monoclinic Cu2H2OS (Pm, no. 6), biaxially strained by +0.8% in the (001) plane
functional: GGA-PBE
lattice constant a: 4.328 Å
lattice constant b: 3.790 Å
lattice constant c: 4.355 Å
density: 4.119 g/cm³
mean distance to the nearest neighbour: 1.488 Å
shortest distance from Cu to its first shell of neighbours: 2.007 Å